First-principles data

HfMo₂O₅ [P2₁/c, No. 14] | r²SCAN | cell volume per atom 11.5 Å^3/atom
LaYTiO₅ [Pnma, No. 62] | r²SCAN | cell volume per atom 12.5 Å^3/atom
Cs₂BiCu₃F₁₁ [Cm, No. 8] | HSE | cell volume per atom 17.9 Å^3/atom
Ti₄Mn₂Al [R3̄m, No. 166] | r²SCAN | cell volume per atom 16.1 Å^3/atom
Ge₅C₂F₂ [P1̄, No. 2] | r2SCAN+rVV10 | cell volume per atom 18.1 Å^3/atom
TlNi₂Te₂ [I4/mmm, No. 139] | r²SCAN | cell volume per atom 23.3 Å^3/atom
FeReF₇ [C222₁, No. 20] | r2SCAN+U+rVV10 | cell volume per atom 12.4 Å^3/atom
Mo(N₃)₃ [Pm3̄m, No. 221] | GGA-PBEsol | cell volume per atom 25.7 Å^3/atom